Computed values

According to GGA-PBEsol, TiSiN2O in Cm has an average distance from the Ti site to its 4 nearest neighbors of 1.926 Å.